Within GGA-PBEsol, monoclinic WMo3 (#10) is found to have a N(E) within ~0.2 eV of E_F of 0.569 states/eV per atom and a mean Fermi speed of 7.133 10⁵ m/s. Within SCAN, hexagonal Sc2Mg (#194) (at the lattice parameters of Sc2Al) is found to have a N(E) within ~0.2 eV of E_F of 1.183 states/eV per atom. Within GGA-PBE, Cu3Au-type PdCu3 is found to have a N(E) within ~0.2 eV of E_F of 0.373 states/eV per atom, a direction-averaged Drude plasma frequency of 6.813 eV and a bulk resistivity × MFP, directional mean of 8.187 10⁻¹⁶ Ω m². cubic SmO (#216) (at p = 12 GPa) was studied in r²SCAN, where its N(E) within ~0.2 eV of E_F equals 2.400 states/eV per atom, its mean Fermi speed equals 0.511 10⁵ m/s, its spin polarization P close to the Fermi level equals 98.95 % and its largest local magnetic moment (spin contribution) equals 5.382 Bohr magnetons. Within GGA-PBE, monoclinic NiPdSi2 (#11) is found to have a N(E) within ~0.2 eV of E_F of 0.305 states/eV per atom. cubic MoMn2Si (#225) was studied in LDA, where its N(E) within ~0.2 eV of E_F equals 0.487 states/eV per atom and its mean Fermi speed equals 2.340 10⁵ m/s. TaNb2C3 (Amm2) (on the lattice of TaNb2N3) was studied in RPBE, where its N(E) within ~0.2 eV of E_F equals 0.737 states/eV per atom. Within PBE+D2, rhombohedral In2PAs (#166) is found to have a N(E) within ~0.2 eV of E_F of 0.560 states/eV per atom and a mean Fermi speed of 6.689 10⁵ m/s. B2 CaCd (#221) was studied in GGA-PBE, where its N(E) within ~0.2 eV of E_F equals 0.712 states/eV per atom, its mean Fermi speed equals 6.528 10⁵ m/s, its direction-averaged Drude plasma frequency equals 6.072 eV and its bulk resistivity × MFP, directional mean equals 10.91 10⁻¹⁶ Ω m². Within GGA-PBE, orthorhombic ScNbGe2 (#31) (remark: doubtful) is found to have a N(E) within ~0.2 eV of E_F of 0.269 states/eV per atom. Within r²SCAN+rVV10, InAg4Cd2Sn (R-3m) is found to have a N(E) within ~0.2 eV of E_F of 0.285 states/eV per atom. hexagonal KMo2AgC2 (#187) (+1.5% uniaxial strain parallel to [0001]) was studied in revTPSS, where its N(E) within ~0.2 eV of E_F equals 0.619 states/eV per atom.